{"formula": "trigonal TaMo3N4", "sg": "No. 164", "xc": "WC", "remark": "doubtful: it includes the strain energy of another functional's geometry", "formation enthalpy [eV/atom]": -0.93}
{"formula": "tetragonal Cs2Li2Br3Cl", "sg": "No. 99", "xc": "GGA-PBEsol", "formation enthalpy [eV/atom]": -1.83}
{"formula": "monoclinic Ta4NbVC4", "sg": "No. 12", "xc": "revTPSS", "remark": "doubtful: it includes the strain energy of another functional's geometry", "formation enthalpy [eV/atom]": -0.67}
{"formula": "romarchite (stannous oxide)", "xc": "MACE-MPA-0 (machine-learned potential)", "remark": "doubtful: it includes the strain energy of another functional's geometry", "formation enthalpy [eV/atom]": -1.39, "experiment": "formation enthalpy = -68.4 kcal/mol, or -1.48 eV/atom (single crystal, 298 K)"}
{"formula": "1T-platinum(IV) selenide", "xc": "GGA-PBE", "remark": "doubtful: it includes the strain energy of another functional's geometry", "formation enthalpy [eV/atom]": -0.36}
{"formula": "trigonal Al2NP", "sg": "No. 156", "xc": "GGA-PBE", "formation enthalpy [eV/atom]": -0.68}
{"formula": "Li3AlGa2O6", "sg": "C2/m", "xc": "GGA-PBE", "remark": "doubtful: it includes the strain energy of another functional's geometry", "formation enthalpy [eV/atom]": -2.18}
{"formula": "PtFeCo3Ni3", "sg": "C2/m", "xc": "GGA-PBEsol", "formation enthalpy [eV/atom]": -0.03}
{"formula": "tetragonal CuSnO2", "sg": "No. 99", "case": "sheet, thickness 1 layer", "xc": "SevenNet-0 (machine-learned potential)", "remark": "doubtful: it includes the strain energy of another functional's geometry", "formation enthalpy [eV/atom]": -0.89}
{"formula": "CdI2-type nickel(IV) oxide", "case": "sheet, thickness 1 layer", "xc": "PBE+D2", "formation enthalpy [eV/atom]": -0.59}
{"formula": "monoclinic ZrSnSe4", "sg": "No. 12", "xc": "vdW-DF-cx", "remark": "doubtful: it includes the strain energy of another functional's geometry", "formation enthalpy [eV/atom]": -0.81}
{"formula": "rhombohedral Al6O", "sg": "No. 166", "xc": "SCAN", "remark": "doubtful: it includes the strain energy of another functional's geometry", "formation enthalpy [eV/atom]": -0.54}